Calculated properties

Crystal; Symmetry; Functional; Remark; Result
AsSBr; P-1; rVV10; without LO-TO splitting; top zone-centre optical mode 309 cm⁻¹
MgHf3N4; I4/mmm, no. 139; mBEEF; -; density of electronic states g(E) within roughly 0.2 eV on either side of the Fermi level 0.192 states/eV per atom
RbCuScF6; P312, no. 149; MS-B86bl; doubtful: the average over energy may be far from the value at the Fermi level itself, and can even change the other way; density of electronic states g(E) within roughly 0.2 eV on either side of the Fermi level 0.619 states/eV per atom
W2Mo2P5As3; Cm, no. 8; optB88-vdW; -; density of electronic states g(E) within roughly 0.4 eV on either side of the Fermi level 0.224 states/eV per atom